Computed values

Ga₂Si₂O₇ in C2/m, no. 12 | SevenNet-0 (machine-learned potential) | lowest optical phonon at the zone centre (negative if imaginary): 79.90 cm⁻¹
BaMgYTaO₆ in F4̄3m, no. 216 | PBEsol | hole mass (harmonic mean over directions): 1.220 m_e
Y4Ag2ZnGa in R-3m | HSE06 | formation energy: -0.46 eV per atom
CrPtF₆ in P1̄, no. 2 | HISS | theoretical band gap: 4.19 eV
Mg2NiAl in P63/mmc, +1.5% uniaxial strain along [1-100], other dimensions held | PBEsol+DMFT | largest lasting moment of a d shell in the paramagnet: 0.026 μB | largest instantaneous moment of a d shell: 0.904 μB | mass enhancement of the quasiparticles: 1.072
TaMnIr₂ in Pmmm, no. 47, pressure: 2 GPa | PBEsol (remark: not the ground state) | volume: 14.1 Å³ per atom
Na4In4As3P in P1 | EV93 | theoretical smallest direct gap: 0.842 eV
Ge2Bi2Se5, sheet, +0.5% biaxial strain in its plane | LDA | electron effective mass: 0.11 electron masses